DFT results

Al2As2GaInSb2 (space group Pm, #6) / PBE / density ρ 4.644 g/cm^3 / mean nearest-neighbour (NN) spacing 2.570 Å / unit-cell edge length a 7.446 Å / cell parameter along the b axis 8.621 Å / unit-cell parameter c 7.453 Å / lattice parameter β (conventional cell) 109.2 deg